First-principles data

As2 Ga5 N2 P1 [R3m, #160]; DFT-HSE06 (remark: doubtful: it includes the strain energy of another functional's geometry); ΔH_f -0.20 eV/atom
ordered K0.5Na0.5TaO3 [Amm2, #38]; DFT-r2SCAN (remark: doubtful: it includes the strain energy of another functional's geometry); ΔH_f -2.93 eV/atom
In2 N6 Sc3 Y1 [Amm2, #38], -3.6% biaxial (001) strain at constant perpendicular cell length; DFT-HSE06; calculated band gap 1.63 eV
Ge1 Hf1 N2 O1 [Cc, #9], -1.5% biaxial (001) strain at constant perpendicular cell length; TASK; m_h* (harmonic average over directions) 2.709 m_0
Cd1 O6 S1 Ti1 [P-31c, #163]; PET-MAD-S 1.6 (machine-learned potential); modulus of rigidity (Hill average) 60.63 GPa; E_Hill 160.5 GPa; elastic stiffness coefficient c11 335.2 GPa; elastic stiffness coefficient c12 176.3 GPa; elastic stiffness coefficient c13 78.13 GPa; elastic stiffness coefficient c33 165.2 GPa
WTaCo3Ir [R3m]; DFT-HSE06; volume 13.0 A^3/atom
Te4 Ti3 [R-3, #148], -1% isotropic strain within the (0001) plane; PET-OMat-S (machine-learned potential); total energy per atom referenced to zero strain 0.700 meV per atom; mean in-plane normal stress in the tension-positive convention -0.393 GPa
Al4 C1 N3 Ti8 [P-3m1, #164], -2% uniaxial deformation along [1-100]; DFT-r2SCAN; volume 13.1 A^3/atom